Calculated properties

Task: estimate the rev-vdW-DF2 result for the band of the C-H stretch of CH bonded to two C and Ru (4 modes per cell) at the reacting site after the step O-H* + Ru(EtCp)(dmpd) → O-Ru(EtCp)* + Hdmpd (dmpd = 2,4-dimethylpentadienyl) on α-cristobalite SiO2(101) with 4.9 single silanols per nm² (1.6 nm² cell) (remark: not checked against measurements; the product may have lower forms).
Answer: IR intensity per cell with the field normal to the surface 3.0 km/mol

Task: estimate the HSE06 on r2SCAN geometries result for an In atom (neighbours O at 2.06, 2.10, 2.13, 2.18 and 2.21 Å; nearest metal Zn at 3.09 Å; 2.35 Å from the defect) at an O vacancy (charge +1; the missing O was bonded to 2 In, 1 Ga and 1 Zn; nearest metals Zn at 2.2 Å, In at 2.3 Å, In at 2.3 Å, Ga at 2.5 Å and Zn at 3.3 Å) in InGaZnO4 with an amorphous structure (remark: not checked against measurements; a learned potential made the glass; the structure isn't a minimum in HSE06; it may ionize in a larger cell; this method's Ga and In couplings were 30 to 70% too small in two measured radicals; the isotropic part lacks core polarization; this form is never the stable one in HSE06).
Answer: ¹¹⁵In isotropic hyperfine coupling constant 117 MHz, ¹¹⁵In HFCC (smallest-magnitude principal component) 115 MHz, principal value of A(¹¹⁵In) with the second-largest magnitude 116 MHz and largest-magnitude principal value of the ¹¹⁵In hyperfine tensor 119 MHz

Q: What does optB88-vdW//r2SCAN+rVV10 give for the reaction O-H* + Hf(OtBu)4 → O-Hf(OtBu)3* + tBuOH (Hf(OtBu)4 = tetrakis(tert-butoxo)hafnium) at a full inhibitor layer of (dimethylamino)trimethylsilane (bound by SiMe3(NMe2) + H* → SiC3H9* + C2H7N; 2.5 per nm²), less one molecule per cell, on amorphous HfO2 film surface with an areal OH density of 6.7/nm² (1.19 nm² of surface per supercell) (remark: not checked against measurements; one patch of a glass that a learned potential made)?
A: The apparent barrier (transition state vs. separated reactants) is -0.14 eV, the TS energy on the inhibited surface relative to that on the uninhibited surface, each at its best site is 1.91 eV, the final-state energy with products adsorbed, relative to reactants at infinite separation is -0.37 eV and the energy of the separated products relative to the separated reactants is -0.66 eV.

Q: What does r2SCAN on r2SCAN+rVV10 geometries give for a surface O atom (bonded to H and Si, and to Al of the adsorbate; donating an H bond to O; 0.1 Å below the adsorbate-free surface's top heavy atom) beside intact adsorbed AlCl3 on Si(100)-(2×1), with one OH and one H on each dimer, and every OH on the same side of the row (coverage 0.85 per nm²)?
A: The atoms-in-molecules (AIM) charge on O in the ground state is -1.60 e and the q_Bader(O) with the core hole (hole charge included) is -0.98 e.

Task: estimate the transition-state theory on r2SCAN+rVV10 with PBEsol's prefactor result for a single Ru adatom at an A step (with a square microfacet), with Cu in every third site of its edge, of Ru(0001) (remark: this method missed its lab check on barriers; the slab's magnetism may be an artefact; the added element's arrangement is assumed).
Answer: k_edge per path for hopping along the step foot (T = 25 °C) 1.6e-10 s⁻¹, k_edge per path for hopping along the step foot (T = 100 °C) 5.6e-06 s⁻¹, k_edge per path for hopping along the step foot (T = 250 °C) 0.84 s⁻¹ and k_edge per path for hopping along the step foot (T = 400 °C) 620 s⁻¹

Q: What does RPBE on rescaled r2SCAN geometries give for a sulfur interstitial in Mo in Im-3m, cubic (energetically preferred site, S with 6 neighboring Mo, referenced to S2 gas) (remark: not checked against measurements)?
A: The solution energy E_sol excluding zero-point energy is 3.41 eV and the energy of dissolution (r2SCAN ZPVE included) is 3.47 eV.

Task: estimate the DLPNO-CCSD(T)/CBS//B3LYP-D4 plus ωB97M-V/SMD solvation with no outer waters result for aqueous complex formation ([Zn(NH3)3(H2O)3]^2+ + NH3 = [Zn(NH3)4]^2+ + 3 H2O) (remark: the same calculation in ωB97M-V/SMD missed its lab check; the method's mean absolute error on like measurements is 9.5 log units).
Answer: log stability constant (log₁₀ K) at 25 °C 11.0